Calculated properties

MoRuAl4(100) slab (Cmmm), 4.5 Å thick film / PET-OMAD-S (machine-learned potential) / γ_surf: 1.87 J/m2
InGa2AlP4 (P-4m2), In_{Ga}^× defect, 32-atom simulation cell, with respect to the elemental phases / MACE-MPA-0 (machine-learned potential) / defect formation energy: 0.52 eV
BAl2As2Sb (Imm2) / DFT (PBEsol) / theoretical bandgap energy: 0.74 eV
double perovskite BYNO(110) slab, 5.9 Å thick film / r2SCAN meta-GGA / γ_surf: 1.35 J/m2